At the r2SCAN level, Nb2Cr3Ru [P63/mmc] shows a size of the Cr NMR quadrupolar coupling CQ of 7.52 MHz, a highest Cr NQR frequency of 4.12 MHz, a main component Vzz of the EFG tensor at Ru of -3.09 ×10²¹ V/m², a Ru-site field-gradient asymmetry parameter of 0.80, a size of the Ru NMR quadrupolar coupling CQ of 34.4 MHz and a highest Ru NQR frequency of 9.41 MHz.
According to r2SCAN, Rb₂Ni₂PtS₄ [Fmmm] has a size of the Ni NMR quadrupolar coupling CQ of 50.3 MHz, a highest Ni NQR frequency of 25.7 MHz, a main component Vzz of the EFG tensor at S of 3.53 ×10²¹ V/m², a S-site field-gradient asymmetry parameter of 0.74, a size of the S NMR quadrupolar coupling CQ of 5.93 MHz and a highest S NQR frequency of 3.22 MHz.
According to r2SCAN, RbNaRuO4 [P21/m] has a size of the Na NMR quadrupolar coupling CQ of 1.30 MHz, a highest Na NQR frequency of 0.723 MHz, a main component Vzz of the EFG tensor at Ru of -2.44 ×10²¹ V/m², a Ru-site field-gradient asymmetry parameter of 0.79, a size of the Ru NMR quadrupolar coupling CQ of 27.2 MHz and a highest Ru NQR frequency of 7.44 MHz.
At the r2SCAN level, HfMoMn₄ [F4̄3m] shows a size of the Mo NMR quadrupolar coupling CQ of 0.675 MHz, a highest Mo NQR frequency of 0.183 MHz, a main component Vzz of the EFG tensor at Mn of 1.59 ×10²¹ V/m², a Mn-site field-gradient asymmetry parameter of 0.79, a size of the Mn NMR quadrupolar coupling CQ of 12.7 MHz and a highest Mn NQR frequency of 3.47 MHz.
According to r2SCAN, LaIr2Al3 [P6/mmm] has a size of the Al NMR quadrupolar coupling CQ of 13.2 MHz and a highest Al NQR frequency of 3.53 MHz.
According to r2SCAN, Cs2SrNb2O7 [C2/m] has a size of the Sr NMR quadrupolar coupling CQ of 4.97 MHz, a highest Sr NQR frequency of 0.821 MHz, a main component Vzz of the EFG tensor at Nb of -11.7 ×10²¹ V/m², a Nb-site field-gradient asymmetry parameter of 0.05, a size of the Nb NMR quadrupolar coupling CQ of 90.5 MHz and a highest Nb NQR frequency of 15.1 MHz.
At the r2SCAN level, Ca₂NiPt₃As₄ [P4̄m2] shows a size of the Ni NMR quadrupolar coupling CQ of 1.43 MHz and a highest Ni NQR frequency of 0.713 MHz.
According to r2SCAN+U, La₂MnO₆ [C2/c] has a size of the Mn NMR quadrupolar coupling CQ of 63.2 MHz and a highest Mn NQR frequency of 18.9 MHz.
According to r2SCAN, CaTiO₃ [Imma] has a size of the Ti NMR quadrupolar coupling CQ of 3.83 MHz and a highest Ti NQR frequency of 0.763 MHz.
According to r2SCAN, CaScMg4 [C2/m] has a size of the Sc NMR quadrupolar coupling CQ of 7.86 MHz and a highest Sc NQR frequency of 1.65 MHz.
According to r2SCAN+U, EuMn₂O₃ [P3̄m1] has a size of the Mn NMR quadrupolar coupling CQ of 12.7 MHz and a highest Mn NQR frequency of 3.80 MHz.
At the r2SCAN level, Sc3Rh3Ge2As [P-62m] shows a size of the As NMR quadrupolar coupling CQ of 21.2 MHz and a highest As NQR frequency of 10.6 MHz.
At the r2SCAN level, MgInGa6 [P4/mmm] shows a size of the In NMR quadrupolar coupling CQ of 39.6 MHz and a highest In NQR frequency of 6.59 MHz.
At the r2SCAN level, Ca2Au4Zn3Al [P-4m2] shows a size of the Al NMR quadrupolar coupling CQ of 2.25 MHz and a highest Al NQR frequency of 0.675 MHz.
At the r2SCAN+U level, Cu(BF₄)F [C2/c] shows a size of the B NMR quadrupolar coupling CQ of 0.192 MHz and a highest B NQR frequency of 0.105 MHz.
At the r2SCAN level, Ni₂PtSb₆ [P3̄1m] shows a size of the Sb NMR quadrupolar coupling CQ of 180 MHz and a highest Sb NQR frequency of 51.3 MHz.
At the r2SCAN level, Ca₂Au₃InAl₄ [P4̄m2] shows a size of the In NMR quadrupolar coupling CQ of 187 MHz and a highest In NQR frequency of 31.2 MHz.
According to r2SCAN+rVV10, RbPuGeS4 [P-1] has a size of the Ge NMR quadrupolar coupling CQ of 14.5 MHz and a highest Ge NQR frequency of 2.38 MHz.
According to r2SCAN, Zr₄CoIr [I422] has a size of the Co NMR quadrupolar coupling CQ of 35.4 MHz and a highest Co NQR frequency of 7.56 MHz.
At the r2SCAN level, Bi₃AlMo₂O₁₂ [C2/c] shows a size of the Mo NMR quadrupolar coupling CQ of 3.41 MHz and a highest Mo NQR frequency of 1.01 MHz.
At the r2SCAN+rVV10 level, C13H13ClN2O [P-1] shows a size of the Cl NMR quadrupolar coupling CQ of 5.64 MHz and a highest Cl NQR frequency of 2.95 MHz.
According to r2SCAN+rVV10, SbBrF₈ [Pcca] has a size of the Br NMR quadrupolar coupling CQ of 1226 MHz and a highest Br NQR frequency of 615 MHz.
According to r2SCAN, LiGeVO₅ [P2₁/m] has a size of the Ge NMR quadrupolar coupling CQ of 16.7 MHz, a highest Ge NQR frequency of 2.62 MHz, a main component Vzz of the EFG tensor at V of 4.23 ×10²¹ V/m², a V-site field-gradient asymmetry parameter of 0.48, a size of the V NMR quadrupolar coupling CQ of 5.32 MHz and a highest V NQR frequency of 1.11 MHz.
According to r2SCAN, ScIr₄CuGa₂ [P4/mmm] has a size of the Cu NMR quadrupolar coupling CQ of 4.29 MHz and a highest Cu NQR frequency of 2.14 MHz.
At the r2SCAN+rVV10 level, La₈Sb₃AsTe₄ [R3̄m] shows a size of the As NMR quadrupolar coupling CQ of 7.56 MHz and a highest As NQR frequency of 3.78 MHz.
According to r2SCAN, Ni6PdAl [P4/mmm] has a size of the Al NMR quadrupolar coupling CQ of 1.19 MHz and a highest Al NQR frequency of 0.356 MHz.
According to r2SCAN+U+rVV10, ZnMnCl₄ [P2/m] has a size of the Mn NMR quadrupolar coupling CQ of 7.44 MHz and a highest Mn NQR frequency of 2.15 MHz.
At the r2SCAN level, Rb₂KOsO₄ [I4/mmm] shows a size of the K NMR quadrupolar coupling CQ of 5.95 MHz, a highest K NQR frequency of 3.04 MHz, a main component Vzz of the EFG tensor at O of 10.1 ×10²¹ V/m², an O-site field-gradient asymmetry parameter of 0.21, a size of the O NMR quadrupolar coupling CQ of 6.23 MHz and a highest O NQR frequency of 1.85 MHz.
According to r2SCAN, Ba₃Co(CN)₃ [P6₃/m] has a size of the N NMR quadrupolar coupling CQ of 1.79 MHz and a highest N NQR frequency of 1.77 MHz.
At the r2SCAN level, Y₂Rh₃Ge [R3̄m] shows a size of the Ge NMR quadrupolar coupling CQ of 31.1 MHz and a highest Ge NQR frequency of 5.19 MHz.
According to r2SCAN+rVV10, Sn₂TaS₂ [P6₃/mmc] has a size of the S NMR quadrupolar coupling CQ of 2.87 MHz and a highest S NQR frequency of 1.44 MHz.
According to r2SCAN, MnAu₄Al₂ [I4/mmm] has a size of the Al NMR quadrupolar coupling CQ of 2.53 MHz and a highest Al NQR frequency of 0.731 MHz.